| Formula | Symmetry | Case | Theory | Remark | Result |
|---|---|---|---|---|---|
| non-crystalline In–Ga–Zn oxide with [In]:[Ga]:[Zn] = 4:2:3 | - | O atom (bonded to 2 In and 1 Zn at 1.89 to 2.05 Å) (the lower in coupling of 2 such), undefected host, quenched structure no. 3 | LAK on r2SCAN geometries | such values missed their lab check; a learned potential made the glass | C_Q (e²qQ/h) of ¹⁷O -4.97 MHz |
| polar orthorhombic (Pca21) ZrO2 with Sr on 3.12% of the cation sites and compensating vacancies on 1.56% of the O sites | - | (001) film at -1% biaxial strain, one quasi-random Zr31SrO63 cell | GGA-PBEsol | not checked against measurements | average low-frequency dielectric constant at constant strain 25.5; out-of-plane static dielectric constant at fixed strain 27.9; direction-averaged optical permittivity 5.45; static relative permittivity εr along the long axis a at constant strain 22.0; constant-strain static dielectric constant, b-axis component 26.7; static relative permittivity εr along the polar c-axis at constant strain 27.9 |
| silicon carbide | P63mc | gallium on the silicon sublattice at the Si core of a basal 90° Shockley partial, 4H polytype, Burgers vector 1/3⟨1-100⟩, line along ⟨11-20⟩, glide plane (0001), core structure: glide set, with the double-period reconstruction, one defect per 12.3 Å of line | HSE06 on r2SCAN geometries | the same calculation in r2SCAN missed its lab check in Si | segregation energy to the dislocation for charge state -1, sign chosen so that positive means attraction 0.57 eV |
| amorphous SiO2 with 4.1 OH per nm² | - | band of the Si-O stretch of OH bonded to Hf and Si (mixed with the bend of OH bonded to Si; one mode per cell) at the reacting site after the step O-H* + HfCl4 → O-HfCl3* + HCl, 1.5 nm² cell | GGA-PBEsol | one small patch, and a learned potential made the glass; the product may have lower forms | mean bond distance of the stretching bonds 1.688 angstrom |